DFT results

Calculations on the (100) surface plane of Ga$_2$STe$_2$ in Imm2 (10.3 Å film) with HSEsol+SOC yield a calculated E$_g$ of 2.2 eV.